Computed values

crystal & space group & functional & minimum first-shell coordination distance d_min of S [Å] & maximum first-shell bond length around sulfur [Å] \\
\hline
Ge8SSe7 & Cm & rev-vdW-DF2 & 2.447 & 2.483 \\
La4TeS3O4 & Cm & DFT (PBE) & 2.140 & 2.439 \\
monoclinic HfPtS4 & P2/m & r2SCAN+D3(BJ) & 2.413 & 2.537 \\
monoclinic MnPb2S3 & C2/m & DFT (PBEsol) & 2.600 & 2.949 \\
monoclinic Au3NaS2 & C2/m & r2SCAN meta-GGA & 2.311 & 2.338 \\
monoclinic STeW & Cm & PBE+D3(BJ) & 2.391 & 2.440 \\
MoCrGe2S2 & P2/m & DFT (PBEsol) & 2.228 & 2.328 \\
monoclinic HfS3 & P21/m & PBE+D3(BJ) & 2.087 & 2.679 \\
monoclinic NbS2Se2W & Pm & PBE+D3(BJ) & 2.422 & 2.438 \\